Calculated properties

Calculations on magnesium mercury fluoride (MgHgF4) (Cmmm, orthorhombic) (under biaxial strain of -0.8% in the (100) plane) with CHGNet 0.3.0 (machine-learned potential) yield a V/N of 14.3 A^3/atom.